DFT results

compound  case  theory  remark  length of the newly formed In-O bond in the product [Å]  length of the newly formed H-O bond in the product [Å]
hydroxylated rutile SnO2(110) with 4.7 terminal and 4.7 bridging OH groups per nm²  reaction O-InEt2* + H2O → O-InEt(OH)* + C2H6 (co-reactant's ligand exchange; following O-H* + InEt3 → O-InEt2* + C2H6; the grafted In is bonded to one O and one OH of the surface), 1.29 nm² cell  r2SCAN+rVV10  sensitive to the slab's thickness  2.07  1.00